Simulation summary

- NiAs-type manganous oxide, (11-24) slab: r²SCAN+U valence band maximum below the vacuum level 4.17 eV
- Al2VO4 (space group Imma), (0 0 1) slab: r²SCAN valence band maximum below the vacuum level 5.74 eV
- Fe4AlGeO8 (space group P2_13), (1 0 0) slab: r²SCAN valence band maximum below the vacuum level 4.17 eV
- Cu2ScAlCr8S16 (space group P-4m2), (1 1 0) slab: r²SCAN valence band maximum below the vacuum level 5.77 eV
- MgBeTe2 (space group I-42d), (1 0 2) slab: r²SCAN+rVV10 valence band maximum below the vacuum level 5.76 eV
- AgBiS (space group Pnma), (0 0 1) slab: r²SCAN+rVV10 valence band maximum below the vacuum level 4.68 eV
- Ca2CdO3 (space group I4/mmm), (001) surface: r²SCAN+rVV10 valence band maximum below the vacuum level 4.11 eV
- BaCdO2 (space group P4/mmm), (101) surface: r²SCAN valence band maximum below the vacuum level 3.80 eV
- ScPdAs (space group F-43m), (1 0 0) slab: r²SCAN valence band maximum below the vacuum level 3.87 eV
- yttrium cyanamide (Y2(CN2)3) (space group R-3c), (01-12) slab: r²SCAN valence band maximum below the vacuum level 6.18 eV
- tetragonal lutetium digermanate, (0 0 1) slab: r²SCAN valence band maximum below the vacuum level 6.78 eV
- AlGeSiTe (space group P-3m1), (0001) slab: r²SCAN+rVV10 valence band maximum below the vacuum level 4.84 eV